We ran PBE+D3(BJ) on WMo2ReS8 [Pmm2] (-0.75% uniaxial strain parallel to [001]) and found that its E_strain is 0.604 meV atom⁻¹ and its applied uniaxial stress (σ > 0 for tension) is -1.442 GPa.